Simulation summary

Crystal	Case	Functional	Remark	Mean O–Ge pair ICOHP for added O located more than 0.6 Å below the topmost of its 2 bonded Ge [eV]	Average order of the O–Ge bonds as given by ICOBI for introduced oxygen (coordinated by 2 Ge, at least one exceeding its height by more than 0.6 Å)
Ge(111), with one Cl on each top Ge atom, after adsorbing 2.4 O per nm²	1.25 nm² cell	r2SCAN+rVV10	a rebuilt layer, which a real surface needn't reach; from a provisional projection	-6.71	0.70